Q: What does HSE06 give for neutral V_I (site 2 of 2) in Rb4AuI2Cl (space group P2/m) (32-atom simulation cell)?
A: The average outward displacement of the defect's nearest neighbors is -0.048 Å and the maximum host-atom displacement Δr_max is 0.052 Å.

Q: What does WC give for NbMo2Al12 (space group Cm) (remark: doubtful: it includes the strain energy of another functional's geometry)?
A: The mixing enthalpy with respect to Cm MoAl4 and Cm NbAl4 is 16.15 meV/atom.

Task: estimate the r2SCAN result for Mg4ZrAg5 (110) (space group P4/mmm) (d_slab = 6.8 Å).
Answer: calculated Eg 0.0 eV

Q: What does r2SCAN give for Sc2CoGa (space group Fm-3m) (remark: not the ground state)?
A: The average DOS within approximately ±0.2 eV of the Fermi level is 0.461 states/eV per atom, the average vF is 4.293 10⁵ m/s and the spin polarization ratio near the Fermi energy is 8.52 %.

Task: estimate the HSE06 result for Ba2GeBi2 (010) (space group C2/m) (d_slab = 9.2 Å) (remark: doubtful: it includes the strain energy of another functional's geometry).
Answer: surface energy per unit area 0.5 J/m2

Task: estimate the TASK result for AuAlS2 (10-10) (space group R-3m) (d_slab = 10.2 Å).
Answer: ionization potential (IP) 5.9 eV

Task: estimate the r2SCAN result for neutral He_i in MgLaCu2Ga2 (space group C2/m) (24-site supercell, all Δμ = 0 relative to the elemental phases).
Answer: defect formation energy 1.2 eV

Q: What does HSE06 give for a neutral Ga vacancy (5-fold site) in Ba2AuGa3Ge4 (space group P-4m2) (40-atom cell)?
A: The average DOS within approximately ±0.4 eV of the Fermi level is 0.291 states/eV per atom.

Task: estimate the HSE06 result for Ca2Pt6Si3 (space group P31m).
Answer: average DOS within approximately ±0.4 eV of the Fermi level 0.295 states/eV per atom

Q: What does HSE06@PBE give for Cs3Cl2Br (10-10) (space group P-3m1) (d_slab = 8.6 Å)?
A: The ionization potential (IP) is 6.1 eV.

Task: estimate the HSE06 result for La2AgAs (space group Cmcm).
Answer: average DOS within approximately ±0.2 eV of the Fermi level 0.479 states/eV per atom

Q: What does r2SCAN give for a free-standing 2D crystal of TlNbOBr4 (space group C2) (1-layer-thick film)?
A: The electron effective mass m* is 0.65 m₀.